Computed values

Compound	Space group	Functional	Result
orthorhombic Pb3Bi2Te6	#63	r2SCAN, of the electrons alone, at long wavelengths	refractive index anisotropy (Δn) 0.319; refractive index n 4.947
tetragonal Nb2VO3	#123	r2SCAN+U	ΔEf -2.14 eV per atom
orthorhombic PbHf3O8	#47	HSE06	calculated band gap Eg 2.90 eV
tetragonal CaOs2O6	#136	r2SCAN	net magnetic moment μ 0.00 μB/atom